DFT results

At the harmonic transition-state theory on RPBE//rev-vdW-DF2 level, the decomposition of adsorbed BH2OC(CF3)(CHC(CF3)(O)) to adsorbed hfac and BH2 on Ru(0001) (hfac: hexafluoroacetylacetonate) shows a log10 of the forward rate constant in s⁻¹ (200 °C) of 5.0, a log10 of the forward rate constant in s⁻¹ (300 °C) of 6.4, a log10 of the forward rate constant in s⁻¹ (400 °C) of 7.4, a log10 of the backward rate constant in s⁻¹ (300 °C, per site at unit coverages) of 8.7 and a log10 of the reaction probability per collision from the gas (300 °C) of -4.9. According to harmonic transition-state theory on RPBE//rev-vdW-DF2, the elementary step HI(ads) + Cl(ads) → HCl(ads) + I(ads) on Mo(110) has a log10 of the forward rate constant in s⁻¹ (200 °C, per site at unit coverages) of 10.6, a log10 of the forward rate constant in s⁻¹ (300 °C, per site at unit coverages) of 11.0, a log10 of the forward rate constant in s⁻¹ (400 °C, per site at unit coverages) of 11.3 and a log10 of the backward rate constant in s⁻¹ (300 °C, per site at unit coverages) of 9.1. According to harmonic transition-state theory on optB88-vdW//rev-vdW-DF2, the dissociation of adsorbed Ta(CH3)(NH2)Cl2 to adsorbed Ta(NH2)Cl2 and CH3 on N-terminated ε-TaN(10-11) (remark: the same calculation in rev-vdW-DF2 missed its lab check on barriers; the barrier may be too low, as DFT didn't follow the whole path) has a log10 of the forward rate constant in s⁻¹ (200 °C) of 7.2, a log10 of the forward rate constant in s⁻¹ (300 °C) of 8.2, a log10 of the forward rate constant in s⁻¹ (400 °C) of 9.0 and a log10 of the backward rate constant in s⁻¹ (300 °C, per site at unit coverages) of 3.4. At the harmonic transition-state theory on rev-vdW-DF2 level, the decomposition of adsorbed RhO(hfac) to adsorbed RhO and adsorbed hfac on Rh(211) (hfac: hexafluoroacetylacetonate) (remark: this method missed its lab check on barriers; the barrier may be too low, as DFT didn't follow the whole path; the saddle is mainly another motion than the bond's breaking) shows a log10 of the forward rate constant in s⁻¹ (200 °C) of 6.3, a log10 of the forward rate constant in s⁻¹ (300 °C) of 7.6, a log10 of the forward rate constant in s⁻¹ (400 °C) of 8.5 and a log10 of the backward rate constant in s⁻¹ (300 °C, per site at unit coverages) of 6.6. According to harmonic transition-state theory on RPBE//rev-vdW-DF2, CCH2CH2CCCH2CHC* → CCH2CH2CCCHCHC* + H* on Ir(111) has a log10 of the forward rate constant in s⁻¹ (200 °C) of 3.2, a log10 of the forward rate constant in s⁻¹ (300 °C) of 5.0, a log10 of the forward rate constant in s⁻¹ (400 °C) of 6.3 and a log10 of the backward rate constant in s⁻¹ (300 °C, per site at unit coverages) of 3.5. At the harmonic transition-state theory on rev-vdW-DF2 level, the reaction Mo(N(CH3)2)3* → Mo(N(CH3)2)2* + N(CH3)2* on Si-terminated hexagonal MoSi2(10-11) (remark: this method missed its lab check on barriers; the saddle has no imaginary mode on a rigid slab) shows a log10 of the forward rate constant in s⁻¹ (200 °C) of 11.9, a log10 of the forward rate constant in s⁻¹ (300 °C) of 12.0, a log10 of the forward rate constant in s⁻¹ (400 °C) of 12.1 and a log10 of the backward rate constant in s⁻¹ (300 °C, per site at unit coverages) of 1.6. At the harmonic transition-state theory on r2SCAN+rVV10//rev-vdW-DF2 level, CN_ad → Cad + N_ad on the (110) surface of W (remark: the same calculation in rev-vdW-DF2 missed its lab check on barriers) shows a log10 of the forward rate constant in s⁻¹ (200 °C) of -3.1, a log10 of the forward rate constant in s⁻¹ (300 °C) of -0.2, a log10 of the forward rate constant in s⁻¹ (400 °C) of 1.8 and a log10 of the backward rate constant in s⁻¹ (300 °C, per site at unit coverages) of -7.2. At the harmonic transition-state theory on rev-vdW-DF2 level, dissociation of adsorbed WCl2 into WCl* and Cl* on Si-terminated t-WSi2(112) (tetragonal) (remark: this method missed its lab check on barriers) shows a log10 of the forward rate constant in s⁻¹ (200 °C) of 12.2, a log10 of the forward rate constant in s⁻¹ (300 °C) of 12.3, a log10 of the forward rate constant in s⁻¹ (400 °C) of 12.3 and a log10 of the backward rate constant in s⁻¹ (300 °C, per site at unit coverages) of 8.6. At the harmonic transition-state theory on optB88-vdW//rev-vdW-DF2 level, the decomposition CH2CH* → CH2C* + H* over MnP-structured RhSi (011), Si termination, axes b < a < c (remark: the same calculation in rev-vdW-DF2 missed its lab check on barriers) shows a log10 of the forward rate constant in s⁻¹ (200 °C) of -0.7, a log10 of the forward rate constant in s⁻¹ (300 °C) of 1.6, a log10 of the forward rate constant in s⁻¹ (400 °C) of 3.2 and a log10 of the backward rate constant in s⁻¹ (300 °C, per site at unit coverages) of 7.7. At the harmonic transition-state theory on optB88-vdW//rev-vdW-DF2 level, the dissociation of adsorbed Ti(NH) into adsorbed Ti and adsorbed NH on the mixed N/Ti-terminated TiN(100) surface (remark: the same calculation in rev-vdW-DF2 missed its lab check on barriers) shows a log10 of the forward rate constant in s⁻¹ (200 °C) of -10.9, a log10 of the forward rate constant in s⁻¹ (300 °C) of -6.9, a log10 of the forward rate constant in s⁻¹ (400 °C) of -4.0 and a log10 of the backward rate constant in s⁻¹ (300 °C, per site at unit coverages) of 11.1. According to harmonic transition-state theory on r2SCAN+rVV10//rev-vdW-DF2, the dissociation of adsorbed CH3C(CH3)O into adsorbed CH3CCH3 and adsorbed O on the Si-terminated (021) surface of C49-TiSi2 (indexed with a < c < b) (remark: the same calculation in rev-vdW-DF2 missed its lab check on barriers; the surface itself rearranges) has a log10 of the forward rate constant in s⁻¹ (200 °C) of 8.6, a log10 of the forward rate constant in s⁻¹ (300 °C) of 9.5 and a log10 of the forward rate constant in s⁻¹ (400 °C) of 10.1. At the harmonic transition-state theory on rev-vdW-DF2 level, CH3CH(CH3)NCHCNCH(CH3)CH3(ads) → CH3CH(CH3)NCHC(ads) + CH3CH(CH3)N(ads) on CoSi2(111) with Si termination (remark: this method missed its lab check on barriers) shows a log10 of the forward rate constant in s⁻¹ (200 °C) of 1.2, a log10 of the forward rate constant in s⁻¹ (300 °C) of 3.2, a log10 of the forward rate constant in s⁻¹ (400 °C) of 4.7 and a log10 of the backward rate constant in s⁻¹ (300 °C, per site at unit coverages) of 6.6.